Calculated properties

When the reaction MoCl5 → MoCl4* + Cl* at a full inhibitor layer of trimethoxy(phenyl)silane (bound by SiPh(OMe)3 → SiC8H11O2* + CH3O*; 1.1 per nm²), less one molecule per cell, on bare TiN(100) slab (1.78 nm² cell) is calculated with r2SCAN+rVV10, the reacting Mo···Cl separation at the transition state is 3.42 Å and the reacting Cl···Ti separation at the transition state is 2.52 Å.